Computed values

Formula & Space group & Case & Theory & Ionization potential [eV] \\
\hline
monoclinic MgVI$_{4}$ & No. 10 & 2D sheet, 2 ML & MS1 & 5.29 \\
trigonal CaGeSeO$_{6}$(11$\bar{2}$0) & No. 149 & t$_{film}$ = 7.3 Å & MS0 & 7.34 \\
monoclinic CaLaCuTe$_{3}$(010) & No. 11 & t$_{film}$ = 4.3 Å & DFT (PBEsol) & 5.16 \\
monoclinic rhodium(III) bromide & No. 12 & 2D sheet, 3 ML & r2SCAN meta-GGA & 6.31 \\